formula & functional & remark & diffusion activation energy along [$\bar{1}$11], including any defect formation [eV] & diffusion activation energy along [1$\bar{4}$5], including any defect formation [eV] & activation energy in the easiest direction minus the bulk value [eV] \\
\hline
Cu self-diffusion along the Σ7 (321)[-111] symmetric tilt grain boundary in fcc Cu & DFT-PBEsol & the same calculation in r2SCAN missed its lab check & 0.95 & 0.95 & -1.12 \\